Calculated properties

the decomposition of chemisorbed or physisorbed CH₃I to surface-bound CH₃ and I on Co/Si-terminated CoSi(100) was studied in RPBE//rev-vdW-DF2, where its intrinsic activation energy of the surface step, from the adsorbed reactant equals 0.67 eV and its transition-state level on the energy profile, with the gas-phase reactant as zero equals 0.30 eV. Within optB88-vdW//rev-vdW-DF2, scission of CH₃O* into HCHO* and H* on γ-TiAl(110) terminated by Al (remark: the same calculation in rev-vdW-DF2 missed its lab check) is found to have an intrinsic activation energy of the surface step, from the adsorbed reactant of 1.45 eV. the conversion of an adsorbed C5 ring to adsorbed CCCCC on Ir(211) (ring-C5: a ring of bare carbon atoms) was studied in rev-vdW-DF2 (remark: this method missed its lab check), where its intrinsic activation energy of the surface step, from the adsorbed reactant equals 0.64 eV. the reaction RhO(cod)* → RhO* + cod* on Rh(211) (cod: 1,5-cyclooctadiene) was studied in RPBE//rev-vdW-DF2, where its intrinsic activation energy of the surface step, from the adsorbed reactant equals 0.62 eV. Within rev-vdW-DF2, the reaction CH3O* → CH3* + O* on Al-terminated Al3Ta(110) (remark: this method missed its lab check; a structure isn't fully relaxed) is found to have an intrinsic activation energy of the surface step, from the adsorbed reactant of 1.54 eV. decomposition of adsorbed Al(CH₃)₃ to adsorbed Al(CH₃)₂ and adsorbed CH₃ on Ru(0001) with 13.8 preadsorbed Al atoms per nm² (in-plane cell area 1.02 nm²) was studied in rev-vdW-DF2 (remark: this method missed its lab check on clean surfaces' barriers; an adsorbed state may be short-lived; the surface itself rearranges), where its intrinsic activation energy of the surface step, from the adsorbed reactant equals 0.11 eV. the dissociation of SiH₃Br* into SiH₃* and Br* on the Si-terminated TiSi(210) surface (lattice parameters b < c < a) was studied in r²SCAN+rVV10//rev-vdW-DF2 (remark: the same calculation in rev-vdW-DF2 missed its lab check; it probably has a faster way to split), where its intrinsic activation energy of the surface step, from the adsorbed reactant equals 0.02 eV and its transition-state level on the energy profile, with the gas-phase reactant as zero equals -1.61 eV. cleavage of bromine from surface-bound SiBrN(CH₃)₂, with SiN(CH₃)₂ and Br both staying adsorbed, on tetragonal MoSi₂(112) terminated by silicon was studied in r²SCAN+rVV10//rev-vdW-DF2 (remark: the same calculation in rev-vdW-DF2 missed its lab check), where its intrinsic activation energy of the surface step, from the adsorbed reactant equals 0.37 eV. the reaction CO* → C* + O* on Si-terminated C54-TiSi2(111) was studied in r²SCAN+rVV10//rev-vdW-DF2 (remark: the same calculation in rev-vdW-DF2 missed its lab check; the surface itself rearranges; a much lower path may exist; only an estimate, as no saddle converged), where its intrinsic activation energy of the surface step, from the adsorbed reactant equals 1.03 eV and its transition-state level on the energy profile, with the gas-phase reactant as zero equals -0.34 eV. scission of CH₃CH₂CH₂* into CH₃CHCH₂* and H* on the (011) face of PtSi terminated by Si (axes b < a < c) was studied in RPBE//rev-vdW-DF2, where its intrinsic activation energy of the surface step, from the adsorbed reactant equals 1.40 eV. the dissociation of SiH₂OC(CH₃)(CHC(CH₃)(O))* into acac* and SiH₂* on Si-terminated CoSi₂(111) (acac: acetylacetonate) was studied in RPBE//rev-vdW-DF2, where its intrinsic activation energy of the surface step, from the adsorbed reactant equals 0.71 eV. Within optB88-vdW//rev-vdW-DF2, the reaction Ti(N(CH3)2)(Cp)* → Ti(N(CH3)2)* + (Cp)* on Al-terminated Al3Ti(110) (remark: the same calculation in rev-vdW-DF2 missed its lab check; the program warned about an electronic state) is found to have an intrinsic activation energy of the surface step, from the adsorbed reactant of 2.22 eV. the reaction NiCl* → Ni* + Cl* on Ni(111) was studied in optB88-vdW//rev-vdW-DF2 (remark: the same calculation in rev-vdW-DF2 missed its lab check), where its intrinsic activation energy of the surface step, from the adsorbed reactant equals 0.28 eV. CH₃CH(CH₂)NC(CH₃)NC(CH₂)CH₃(a) → CH₃C(CH₂)NC(CH₃)N(a) + CH₃CHCH₂(a) on the copper (111) surface was studied in r²SCAN+rVV10//rev-vdW-DF2 (remark: the same calculation in rev-vdW-DF2 missed its lab check), where its intrinsic activation energy of the surface step, from the adsorbed reactant equals 1.24 eV. Within optB88-vdW//rev-vdW-DF2, *HCHO → *HCO + *H on theta-CuAl₂(001) (Al-terminated) (remark: the same calculation in rev-vdW-DF2 missed its lab check) is found to have an intrinsic activation energy of the surface step, from the adsorbed reactant of 1.53 eV and a transition-state level on the energy profile, with the gas-phase reactant as zero of -1.09 eV. Within r²SCAN+rVV10//rev-vdW-DF2, the reaction NbH3Cp2* → NbH3(cyclo[CCHCHCHCH])(Cp)* + H* on Si-terminated NbSi2(10-12) (remark: the same calculation in rev-vdW-DF2 missed its lab check; the barrier may be far too high, as the path may not begin at the reactant's lowest pose) is found to have an intrinsic activation energy of the surface step, from the adsorbed reactant of 0.46 eV and a transition-state level on the energy profile, with the gas-phase reactant as zero of -1.18 eV. Within rev-vdW-DF2, SiI₃(ads) → SiI₂(ads) + I(ads) on Si-terminated Mo₃Si(110) (remark: this method missed its lab check) is found to have an intrinsic activation energy of the surface step, from the adsorbed reactant of 0.16 eV. the reaction Si2* → 2 Si* on Ru/Si-terminated CsCl-type RuSi(110) was studied in r²SCAN+rVV10//rev-vdW-DF2 (remark: the same calculation in rev-vdW-DF2 missed its lab check), where its intrinsic activation energy of the surface step, from the adsorbed reactant equals 0.97 eV. Within r²SCAN+rVV10//rev-vdW-DF2, the dissociation of adsorbed HCHO into adsorbed CH₂ and O on Ni/Si-terminated NiSi(010) (b < a < c setting) (remark: the same calculation in rev-vdW-DF2 missed its lab check) is found to have an intrinsic activation energy of the surface step, from the adsorbed reactant of 1.46 eV and a transition-state level on the energy profile, with the gas-phase reactant as zero of -1.31 eV. Within RPBE//rev-vdW-DF2, Mo(CO)(NO)(a) → Mo(NO)(a) + CO(a) on the molybdenum (111) surface is found to have an intrinsic activation energy of the surface step, from the adsorbed reactant of 0.58 eV. the decomposition of chemisorbed or physisorbed AlCl₄ to surface-bound AlCl₃ and Cl on Al/Ni-terminated NiAl(110) was studied in rev-vdW-DF2 (remark: this method missed its lab check), where its intrinsic activation energy of the surface step, from the adsorbed reactant equals 0.71 eV. Within RPBE//rev-vdW-DF2, the reaction CNH* → CN* + H* on Si-terminated ZrSi2(021) (axes c < a < b) is found to have an intrinsic activation energy of the surface step, from the adsorbed reactant of 0.54 eV. Within RPBE//rev-vdW-DF2, CH₃N(CH₃)CH₂CHN(CH₂)CH₂(a) → CH₂CHN(CH₂)CH₂(a) + N(CH₃)₂(a) at the Si-terminated NiSi₂(111) surface is found to have an intrinsic activation energy of the surface step, from the adsorbed reactant of 1.16 eV. Within optB88-vdW//rev-vdW-DF2, the reaction CH3CHC* → CH2CHC* + H* on Al-terminated RuAl(100) (remark: the same calculation in rev-vdW-DF2 missed its lab check) is found to have an intrinsic activation energy of the surface step, from the adsorbed reactant of 1.26 eV. Within r²SCAN+rVV10//rev-vdW-DF2, the bond scission of adsorbed CH₄ that gives CH₃* and H* on tungsten (110) (remark: the same calculation in rev-vdW-DF2 missed its lab check) is found to have an intrinsic activation energy of the surface step, from the adsorbed reactant of 0.67 eV and a transition-state level on the energy profile, with the gas-phase reactant as zero of 0.52 eV. fluorine transfer from adsorbed Ta(NH₃)F₄ to the N-terminated ε-TaN(10-11) surface to form adsorbed Ta(NH₃)F₃ was studied in optB88-vdW//rev-vdW-DF2 (remark: the same calculation in rev-vdW-DF2 missed its lab check; the barrier may be too low, as DFT didn't follow the whole path), where its intrinsic activation energy of the surface step, from the adsorbed reactant equals 0.23 eV. Within RPBE//rev-vdW-DF2, SiF₂N(CH₃)₂(a) → N(CH₃)₂(a) + SiF₂(a) at the Si-terminated TaSi₂(10-12) surface is found to have an intrinsic activation energy of the surface step, from the adsorbed reactant of 0.69 eV. cyclo[CCHCHCHCH] ligand loss from Rh(cyclo[CCHCHCHCH])(C₂H₄)₂* to give Rh(C₂H₄)₂* and cyclo[CCHCHCHCH]* on Al/Rh-terminated RhAl(110) was studied in RPBE//rev-vdW-DF2, where its intrinsic activation energy of the surface step, from the adsorbed reactant equals 0.19 eV. Within rev-vdW-DF2, SiClN(CH₃)₂(ads) → N(CH₃)₂(ads) + SiCl(ads) on RhSi(011) with Si termination, MnP structure type, axes b < a < c (remark: this method missed its lab check; the top lies below the separated reactants or products) is found to have an intrinsic activation energy of the surface step, from the adsorbed reactant of 0.58 eV. MoO₂(NH₂)Cl* dissociation to MoO₂(NH₂)* and Cl* on the Mo/N termination of β-Mo₂N(001) was studied in r²SCAN+rVV10//rev-vdW-DF2 (remark: the same calculation in rev-vdW-DF2 missed its lab check; the program warned about an electronic state; the top lies below the separated reactants or products), where its intrinsic activation energy of the surface step, from the adsorbed reactant equals 0.45 eV. the reaction AlI* → Al* + I* on the Al/Sc-terminated Al₃Sc(111) surface was studied in RPBE//rev-vdW-DF2, where its intrinsic activation energy of the surface step, from the adsorbed reactant equals 0.33 eV and its transition-state level on the energy profile, with the gas-phase reactant as zero equals -1.53 eV. Al(C₂H₅)Cl₂* dissociation into AlCl₂* and C₂H₅* on the Al/Ir-terminated IrAl(110) surface was studied in rev-vdW-DF2 (remark: this method missed its lab check; an earlier saddle may be higher), where its intrinsic activation energy of the surface step, from the adsorbed reactant equals 0.17 eV and its transition-state level on the energy profile, with the gas-phase reactant as zero equals -1.87 eV.